- NbPd6Ga (P4/mmm): MACE-MPA-0 (machine-learned potential) E_form -0.49 eV per atom
- Pt5Ag4 (I4/mmm): LDA (remark: doubtful: it includes the strain energy of another functional's geometry) E_form 0.05 eV per atom
- alpha-Zr₂N₂S: RPA@r²SCAN E_form -1.87 eV per atom
- Sc₃Ti₃Ru₂Al₄ (I4/mmm, No. 139): PBEsol E_form -0.48 eV per atom